First-principles data

crystal  symmetry  system  functional  remark  surface energy σ [J/m²]
V3W2Mo3(100)  No. 71  7.7 Å thick film  HISS  doubtful: it includes the strain energy of another functional's geometry  3.83